Calculated properties

According to GGA-PBEsol, YTiCu3Pd3 (space group Pm) (remark: doubtful: the cell and its end members may not have kept one structure) has an energy of mixing from YTiPd6 and YTiCu6 in the Pmm2 structure of -28.79 meV/atom.